InGaZnO4 in a low-density amorphous state at 4.75 g/cm³, O atom (bonded to 2 In and 1 Ga; 3.50 Å from the defect) at an O vacancy holding one H (charge +1; as H on metal; the missing O was bonded to 3 In; nearest metals In at 1.9 Å, In at 2.1 Å, In at 2.1 Å, Zn at 3.2 Å and Zn at 3.4 Å) by HSE06 on r²SCAN geometries (remark: such values missed their lab check; a learned potential made the glass) => quadrupole coupling C_Q of ¹⁷O 3.64 MHz